[r²SCANh] KAg16Cu7P8S32 [I-4]: magnetization M = 0.00 Bohr magnetons per atom
[r²SCAN] Sr3Ge2As4 [C2/c]: magnetization M = 0.00 Bohr magnetons per atom
[r²SCAN+U] cuprite Cu2O: magnetization M = 0.00 Bohr magnetons per atom
[r²SCAN+rVV10] YScBiO [P4/nmm, No. 129] (remark: the magnetic order is undecided): magnetization M = 0.23 Bohr magnetons per atom
[HSE06+D3] Zn2TiON2 [Cmc21, No. 36]: magnetization M = 0.00 Bohr magnetons per atom
[r²SCAN+rVV10] SnIr2O6 [P-31m, No. 162] (remark: the magnetic order is undecided): magnetization M = 0.22 Bohr magnetons per atom
[r²SCAN+rVV10] Tm6Cu2Al [Immm, No. 71] (remark: 4f moments left out): magnetization M = 0.00 Bohr magnetons per atom
[r²SCAN+rVV10] Y4SiC2 [Cmcm] (remark: the magnetic order is undecided): magnetization M = 0.06 Bohr magnetons per atom